Computed values

| formula | space group | system | functional | remark | result |
|---|---|---|---|---|---|
| tungsten molybdenum nitride WMoN | I4_1md | (1 1 0) surface plane, 6.0 Å thick film | DFT (PBE) | - | density of states within about 0.2 eV of the Fermi level 0.822 states/eV per atom |
| hexagonal Pd2As | - | (10-10) surface plane, 17.3 Å thick film | r2SCAN meta-GGA | - | density of states within about 0.2 eV of the Fermi level 0.445 states/eV per atom |
| NbMoS4 | Pmma | sheet, 2 layers | rSCAN | - | density of states within about 0.2 eV of the Fermi level 0.463 states/eV per atom |
| VPBr | P3m1 | two-dimensional structure, 3-layer-thick film | DFT-LDA | - | density of states within about 0.2 eV of the Fermi level 0.810 states/eV per atom; spin polarisation near the Fermi level 82.28 %; largest spin moment on one atom 0.901 μB |
| Ni2GeSi | - | (100) film, about 9 Å thick | DFT (PBEsol) | - | density of states within about 0.2 eV of the Fermi level 0.354 states/eV per atom |
| L12 Fe3Pd | Pm-3m | (111) surface, 6.5 Å film | DFT (PBE) | - | density of states within about 0.2 eV of the Fermi level 1.311 states/eV per atom; spin polarisation near the Fermi level -77.49 %; largest spin moment on one atom 2.955 μB |
| orthorhombic tungsten diphosphide | - | (0 1 0) surface plane, 11.2 Å thick film | DFT (PBEsol) | - | density of states within about 0.2 eV of the Fermi level 0.391 states/eV per atom |
| cobalt silicide Co3Si | P6_3/mmc | (0001) surface plane, 3.9 Å thick film | DFT (PBE) | - | density of states within about 0.2 eV of the Fermi level 2.396 states/eV per atom |
| PbSn intermetallic | Pmma | (1 1 0) surface plane, 11.8 Å thick film | DFT (PBEsol) | - | density of states within about 0.2 eV of the Fermi level 0.570 states/eV per atom |
| HfCu intermetallic | Pm-3m | - | PBEsol+SOC | - | density of states within about 0.2 eV of the Fermi level 1.449 states/eV per atom; mean Fermi velocity 2.596 10⁵ m/s |
| TaWN2 | P3m1 | (11-20) surface, 7.6 Å film | DFT (PBE) | - | density of states within about 0.2 eV of the Fermi level 0.436 states/eV per atom |
| 3R-tantalum disulfide | - | two-dimensional structure, 2-layer-thick film | DFT-LDA | - | density of states within about 0.2 eV of the Fermi level 0.744 states/eV per atom |
| Cr2CN | P-3m1 | (0001) surface, 8.1 Å film | DFT (PBEsol) | - | density of states within about 0.2 eV of the Fermi level 0.658 states/eV per atom; largest spin moment on one atom 0.000 μB |
| PtAuSn8 | C222 | (100) surface, 6.4 Å film | WC | doubtful: the cells may differ in a second way, such as a distortion that only some of them made, so their differences needn't come from the stated change | density of states within about 0.2 eV of the Fermi level 0.339 states/eV per atom |
| titanium niobium oxide TiNbO4 | - | (100)-oriented film, ~10 Å thick ({110} of the parent tetragonal lattice) | DFT (PBE) | doubtful: a missing or small moment may come from starting with too little spin, or none | density of states within about 0.2 eV of the Fermi level 0.427 states/eV per atom |
| HfZr3 | P-6m2 | - | DFT (PBE) | - | density of states within about 0.2 eV of the Fermi level 0.944 states/eV per atom; mean Fermi velocity 3.125 10⁵ m/s |
| TaWGe2Si2 | Amm2 | (010) surface, 9.3 Å film | DFT-LDA | - | density of states within about 0.2 eV of the Fermi level 0.573 states/eV per atom |
| copper monotelluride | Fm-3m | (1 1 0) surface plane, 3.8 Å thick film | PBE+D3(BJ) | - | density of states within about 0.2 eV of the Fermi level 1.154 states/eV per atom |
| PbHfNP | R3m | two-dimensional structure, 2-layer-thick film | PBE+D3(BJ) | - | density of states within about 0.2 eV of the Fermi level 0.367 states/eV per atom |
| LaCuAl3 intermetallic | I4mm | - | WC | - | density of states within about 0.2 eV of the Fermi level 0.283 states/eV per atom |
| MnPBr | Pca21 | (100) surface, 5.8 Å film | DFT (PBE) | not the ground state; doubtful | density of states within about 0.2 eV of the Fermi level 0.427 states/eV per atom; spin polarisation near the Fermi level -5.68 % |
| MoSi2-type Au2Al | - | (0 0 1) surface plane, 4.4 Å thick film | DFT (PBEsol) | - | density of states within about 0.2 eV of the Fermi level 0.432 states/eV per atom |
| Re3Ni | - | (0001) film, about 9 Å thick, with Pd for the outermost Ni | PW91 | - | density of states within about 0.2 eV of the Fermi level 0.600 states/eV per atom |
| In2SbBi | P2_1/m | - | DFT-LDA | - | density of states within about 0.2 eV of the Fermi level 0.273 states/eV per atom |
| MnAlGe | - | (100) film, about 8 Å thick, with Cr for the outermost Mn | DFT (PBEsol) | - | density of states within about 0.2 eV of the Fermi level 0.545 states/eV per atom; spin polarisation near the Fermi level -3.03 %; largest spin moment on one atom 2.237 μB |
| gold | Fm-3m | (1 1 1) surface plane, 4.7 Å thick film | r2SCAN meta-GGA | doubtful | density of states within about 0.2 eV of the Fermi level 0.280 states/eV per atom |
| titanium cobalt nickel silicide TiCoNiSi6 | I4mm | (1 0 0) surface plane, 5.4 Å thick film | DFT-LDA | - | density of states within about 0.2 eV of the Fermi level 0.494 states/eV per atom |
| NiAs-type IrSn | - | - | DFT (PBEsol) | - | density of states within about 0.2 eV of the Fermi level 0.406 states/eV per atom; mean Fermi velocity 7.535 10⁵ m/s |
| Ti3Pb intermetallic | - | (0001)-oriented film, thickness ≈ 10 Å | WC | doubtful: a missing or small moment may come from starting with too little spin, or none | density of states within about 0.2 eV of the Fermi level 1.546 states/eV per atom |
| LiFeP | P4/nmm | (100) surface, 5.5 Å film | DFT (PBE) | doubtful | density of states within about 0.2 eV of the Fermi level 0.916 states/eV per atom |
| MgCuAl2 intermetallic | - | (001)-oriented film, t ≈ 11 Å, outermost Al atoms replaced with Ga | r²SCAN+D4 | doubtful | density of states within about 0.2 eV of the Fermi level 0.446 states/eV per atom |
| corundum-type titanium(III) oxide | - | - | DFT (PBEsol) | doubtful | density of states within about 0.2 eV of the Fermi level 0.425 states/eV per atom |